Compound, Space group, System, Method, Calculated first bright exciton energy (based on the G0W0 gap) [eV]
KSbO2, "Pbcm, orthorhombic", gap: G0W0, "the Bethe-Salpeter equation (on r²SCAN's bands, from G0W0's gap)", 3.68
paraelectric lithium niobate, -, -, "the Bethe-Salpeter equation (on r²SCAN's bands, from G0W0's gap)", 3.98
NaNO, "P2_1/c, monoclinic", -, "the Bethe-Salpeter equation (on r²SCAN's bands, from G0W0's gap)", 4.11